Au3 Cu4 Ga1 (#71)
functional: DFT (r2SCAN)
n(Ga 4p) per atom summed over filled states: 2.5
occupied Ga 4p band centre relative to EF: -4.57 eV